{"formula": "TaCoNi2", "sg": "Amm2, No. 38", "xc": "r2SCAN", "optical reflectance for 589 nm light [%]": 60.26, "optical extinction coefficient at a wavelength of 589 nm": 3.844, "index of refraction at 193 nm": 1.234}
{"formula": "Sc2CdGeO5", "sg": "P3m1, No. 156", "xc": "HSE06+BSE", "optical reflectance for 589 nm light [%]": 20.16, "index of refraction at 589 nm": 2.630}